{"compound": "orthorhombic BaSr5ZrO8", "space_group": "Immm, #71", "method": "rigid-ion Morse (force field)", "mean atomic volume [Å^3/atom]": 18.3}
{"compound": "monoclinic TlBC4N4 (thallium tetracyanoborate)", "space_group": "C2/c, #15", "system": "point defect P_{C}, substituted fraction x = 1/16", "method": "LDA", "remark": "doubtful: it includes the strain energy of another functional's geometry", "substitutional energy [eV]": 1.57}
{"compound": "cubic CePt3B", "space_group": "Pm-3m, #221", "method": "SevenNet-0 (machine-learned potential)", "mean atomic volume [Å^3/atom]": 17.0}
{"compound": "tetragonal Sn4S5", "space_group": "I4/m, #87", "system": "point defect V_{Sn}^{0}, S-rich limit, 36-atom supercell", "method": "MACE-MPA-0 (machine-learned potential)", "energy of formation [eV]": 0.21}